At the r2SCAN+rVV10 level, a wurtzite-phase AlN (0001) layer between two grounded O-terminated RuO2 (101) contacts (8 cation planes thick, rutile RuO2 strained to fit the film, single domain, polarized from bottom to top, with one N moved from the film's outermost layer into the electrode at the bottom interface, one per 50 Å², neutral cell, planes counted from the interface that the polarization points away from) (remark: not checked against measurements; an electrode reconstructed; the vacancy moved or changed its form; the defect may be spread over several sites) shows a local density of states at the Fermi energy in cation plane 1 of 0.012 per eV per cation, a local density of states at the Fermi energy in cation plane 2 of 0.0010 per eV per cation, a local density of states at the Fermi energy in cation plane 3 of 0.00016 per eV per cation, a local density of states at the Fermi energy in cation plane 4 of 2.6e-05 per eV per cation, a local density of states at the Fermi energy in cation plane 5 of 3.6e-05 per eV per cation and a local density of states at the Fermi energy in cation plane 6 of 0.00023 per eV per cation.
According to r2SCAN+rVV10, a zero-bias junction of FE HfO2(001) (Pca2_1) with Ti-terminated TiN(111) on both sides (8 cation planes thick, rock-salt TiN strained to fit the film, abrupt single-domain model, polarization counted from cubic fluorite, with 1/2 F added for each outermost cation at its top interface, polarized toward the top interface, planes counted from the interface that the polarization points away from) (remark: not checked against measurements) has a local density of states at the Fermi energy in cation plane 1 of 0.26 per eV per cation, a local density of states at the Fermi energy in cation plane 2 of 0.012 per eV per cation, a local density of states at the Fermi energy in cation plane 3 of 0.0016 per eV per cation, a local density of states at the Fermi energy in cation plane 4 of 0.00015 per eV per cation, a local density of states at the Fermi energy in cation plane 5 of 0.00014 per eV per cation and a local density of states at the Fermi energy in cation plane 6 of 0.0015 per eV per cation.